formula & symmetry & case & method & remark & mean atomic volume [Å^3/atom] \\
\hline
SrPtSn2 & Cmcm, #63 & - & GGA-PBEsol & - & 25.7 \\
Pd5SnPb & P4/mmm, #123 & +0.5% strain applied along the [001] axis & PET-MAD-S 1.6 (machine-learned potential) & - & 18.0 \\
SrPbCu4O6 & C2/m, #12 & -4.5% strain applied along the [100] axis & r²SCAN & - & 13.3 \\
Sn2Ge2Si3 & R3m & - & PET-OMAD-S (machine-learned potential) & - & 24.6 \\
FeCo9Pt2 & P3m1 & +3% biaxial strain in the (11-20) plane & EAM (force field) & - & 12.0 \\
CuBSSe & Cc, #9 & under 12 GPa & HSE & - & 14.1 \\
RhMn3Ag2 & Pm, #6 & - & PET-OMat-S (machine-learned potential) & doubtful & 15.8 \\
Sr2La2CuW2O12 & R-3m & - & PET-OMat-S (machine-learned potential) & - & 13.1 \\
BaRh2Sn & P63/mmc & - & GGA-PBEsol & - & 24.6 \\
Mn4SnC2As & P-6m2, #187 & - & HSE & not the ground state; doubtful & 14.7 \\
Ca2RuAg3O6 & C2/m, #12 & - & MACE-MPA-0 (machine-learned potential) & - & 15.3 \\
MoH3F3 & R3m, #160 & under 12 GPa & HSE06+D3 & - & 7.5 \\